gaseous Sr(OH), name: hydroxostrontium by binary-encounter-Bethe (BEB) theory on G0W0 levels//ωB97X-D3(BJ) (remark: not checked against measurements) => total electron impact ionisation cross-section at 50 eV 7.64 Å², total electron impact ionisation cross-section at 70 eV 7.26 Å², total electron impact ionisation cross-section at 100 eV 6.56 Å², total electron impact ionisation cross-section at 200 eV 4.81 Å², total electron impact ionisation cross-section at 500 eV 2.70 Å², total electron impact ionisation cross-section at 1000 eV 1.61 Å²
Si diffusion along the Σ5 (001) twist grain boundary in bcc Mo by DFT-PBEsol (remark: the same calculation in r2SCAN missed its lab check) => Q along [310] (formation + migration) 2.66 eV, Q along [-130] (formation + migration) 2.66 eV, activation energy difference relative to bulk diffusion, along the easiest direction -1.42 eV, activation energy in the easiest direction minus the bulk value, plus the segregation energy -2.22 eV
(10-10) face of α-quartz SiO2 carrying 7.6 vicinal silanol groups per nm², etch step (*O)2SiF2 + Cl2(g) → (*O)SiClF2 + *OCl (Cl2 breaking the Si-O back bond; once the site has reacted with 1 HF), 1.31 nm² cell by RPBE//r²SCAN+rVV10 (remark: not checked against measurements) => E_ads = E(surface + reactant) − E(surface) − E(reactant) 0.14 eV, reaction energy ΔEr (product relative to isolated reactants) 2.66 eV, energy change on forming the product from the separated reactants at the most favourable site identified 2.15 eV
gas-phase dissociation CoCp(CO)(thf) → CoCp(thf) + CO, thf: tetrahydrofuran by r²SCAN-D4//ωB97X-D3(BJ) (remark: not checked against measurements; a ground state's spin is unsure) => ΔE_diss(0 K) 1.85 eV